Computed values

IrSi in Pnma, no. 62, S_i center, p(S2) = 1 bar, compound formation neglected
functional: DFT (r2SCAN)
remark: not checked against measurements
common logarithm of the equilibrium S-to-host atom ratio in solid solution at 100 °C: -36.9
common logarithm of the equilibrium S-to-host atom ratio in solid solution at 400 °C: -23.0
common logarithm of the equilibrium S-to-host atom ratio in solid solution at 800 °C: -16.5

Mo2C in Pbcn, no. 60, S_i center, S on the C site with the host atom pushed off it, p(S2) = 1 bar, assuming no compound formation
functional: RPBE on rescaled r2SCAN geometries
remark: not checked against measurements; the lowest interstitial has a host atom off its site, which may take a high barrier to reach; in the undisturbed crystal it would dissolve less, bind to vacancies more strongly and perhaps move faster
common logarithm of the equilibrium S-to-host atom ratio in solid solution at 100 °C: -41.4
common logarithm of the equilibrium S-to-host atom ratio in solid solution at 400 °C: -25.2
common logarithm of the equilibrium S-to-host atom ratio in solid solution at 800 °C: -17.6